With DFT-r2SCAN, we obtain for GaAs:B (F-43m, N_B = 6.9×10²⁰ cm⁻³, 3.12% of Ga sites) (ordered array of charge-neutral dopants, undoped r2SCAN cell parameters, dopant point group -43m) (remark: not checked against measurements) a mean nearest-neighbor distance of B of 2.179 Å, a displacement of B from the lattice site of 0.00 Å and a mean nearest-neighbor distance of the replaced atom in the undoped host of 2.454 Å.